Calculated properties

Lu4S4TeSe [C2/m]; r2SCAN+SOC; Lu2S2Se–Lu2S2Te mixing energy (Immm endmembers as reference) 13.10 meV atom⁻¹